DFT results

DFT (PBE) run on Mg1 Te1(10-10) surface [P6_3mc, #186], 12.0 Å film finished: mean distance to the nearest neighbour = 2.747 Å, distance between the film's outermost nuclei = 11.25 Å, shortest distance between two atoms = 2.641 Å
PBE+D3 run on AlIn5P6 [P31m] (remark: doubtful: it includes the strain energy of another functional's geometry) finished: energy of formation = -0.31 eV/atom